Simulation summary

PET-OMat-S (machine-learned potential) predicts that W_Nb in β-Nb2C (1 in 18) has a substitution energy of 0.57 eV.
r²SCAN predicts that Si_Sb (site 1 of 4) in In3AlAs2Sb2 in Cm, monoclinic (1 in 8) has a substitution energy of 1.21 eV.
HSE gives Mn substituting for Mg in MgVO3 in Cmcm (1 in 6) a substitution energy of 1.78 eV.
PET-OMAD-S (machine-learned potential) predicts that Ca_Cu in SrCu2O3 in Cmmm, orthorhombic (1 in 12) has a substitution energy of -3.87 eV.
HSE gives Cd substituting for Ir (next to 3 Ir and 7 Si) in Ir4Si5 in P21/m (1 in 16) (remark: doubtful: it includes the strain energy of another functional's geometry) a substitution energy of 4.15 eV.
PET-OMat-S (machine-learned potential) gives Pb_Al in Cs2LiAlCl6 in Fm-3m, cubic (1 in 4) a substitution energy of 1.80 eV.
GGA-PBEsol gives Ca_Zr (6-fold site) in Zr3AlC2 MAX phase in P63/mmc, hexagonal (1 in 18) a substitution energy of 3.68 eV.
SevenNet-l3i5 (machine-learned potential) gives B_N (next to 3 Hf and 3 Zr) in Hf3Zr4TiN8 in R-3m, rhombohedral (1 in 16) a substitution energy of 2.16 eV.
MACE-MPA-0 (machine-learned potential) gives Ge substituting for Ru in Ru2Al3 in I4/mmm (1 in 10) a substitution energy of 2.44 eV.
HSE gives Y substituting for Sc in ScZr4N4 in I4/m (1 in 4) a substitution energy of 0.57 eV.
r²SCAN gives Sb substituting for P (site 2 of 3) in GaAlNP in Cm (1 in 9) a substitution energy of 2.76 eV.
r²SCAN+SOC gives Bi_Ge in L12 Ni3Ge (1 in 8) a substitution energy of 2.39 eV.
HSE predicts that Tl_Cd (site 1 of 4) in Cd4Zn3Te7 in R3m, rhombohedral (1 in 12) has a substitution energy of 1.51 eV.
r²SCAN gives Li_Cu (4-fold site) in Sr2AgCu3As4 in C222, orthorhombic (1 in 9) a substitution energy of -1.30 eV.
LDA gives Sb_Al in D03 Cu3Al (1 in 8) (remark: doubtful: it includes the strain energy of another functional's geometry) a substitution energy of 1.55 eV.
SCAN+rVV10 gives Sb_Si in ordered Sn0.25Si0.25Ge0.5 in Amm2, orthorhombic (1 in 8) (remark: doubtful: it includes the strain energy of another functional's geometry) a substitution energy of 0.56 eV.
r²SCAN+rVV10 gives Sn substituting for Zr in La2Zr2O7 in Fd-3m (1 in 8) a substitution energy of 5.38 eV.
BEEF-vdW predicts that Pb substituting for Ge in Cu2ZnGeTe4 in I-42m (1 in 4) has a substitution energy of 0.16 eV.
optB88-vdW gives Ge_Pt (next to 3 Pt and 3 Te) in Pt2Te3 in C2/m, monoclinic (1 in 12) (remark: doubtful: it includes the strain energy of another functional's geometry) a substitution energy of 1.00 eV.
SevenNet-0 (machine-learned potential) predicts that Sb_Te (site 1 of 2) in Pb5SSe2Te2 in Fmm2, orthorhombic (1 in 6) has a substitution energy of 0.90 eV.
MACE-MPA-0 (machine-learned potential) gives Ta_Ti (15-fold site) in Ti3Pt2Si3 in Cmcm, orthorhombic (1 in 18) a substitution energy of 0.61 eV.
vdW-DF-cx predicts that Hg substituting for Cd in chalcopyrite CdSiAs2 in I-42d (1 in 10) (remark: doubtful: it includes the strain energy of another functional's geometry) has a substitution energy of 0.47 eV.
r²SCAN+D3(BJ) predicts that Bi_Te (next to 1 V and 2 Zr) in Zr3VTe8 in R-3m, rhombohedral (1 in 16) (remark: doubtful: it includes the strain energy of another functional's geometry) has a substitution energy of 1.56 eV.
MACE-MPA-0 (machine-learned potential) predicts that In_Si in Mg2GeSiN4 in Pmn21, orthorhombic (1 in 4) has a substitution energy of 4.37 eV.